Crystal  Space group  Method  Remark  Formation energy from the elements [eV atom⁻¹]
In5C3N  P63mc, hexagonal  BEEF-vdW  -  0.81
Cr5Pb  Cmmm, orthorhombic  RPA@r²SCAN  -  0.41
Ta6GaSi  P-6m2, hexagonal  MS2  -  -0.03
Sr2SiPtO6  I4/m, tetragonal  DFT (PBEsol)  -  -2.21
RbIrS2  P-3m1  DFT (PBEsol)  -  -0.72
NbNi5Mo6  Immm  DFT (PBEsol)  -  0.18
Cs4BiPO5  Cm, monoclinic  MACE-MPA-0+D3(BJ) (machine-learned potential)  -  -1.78
C14H10Ga2Cl4O4  P-1, triclinic  DFT-LDA  doubtful: it includes the strain energy of another functional's geometry  -0.52
TaNbPt  Fmmm, orthorhombic  HSE06 hybrid DFT  -  -0.53
In4Sb3Se  Cmmm  BEEF-vdW  -  -0.08
LuCoC2  P4/nmm, tetragonal  AM05  doubtful: it includes the strain energy of another functional's geometry  -0.35
Ru3B2  Imma, orthorhombic  DFT (PBEsol)  -  -0.05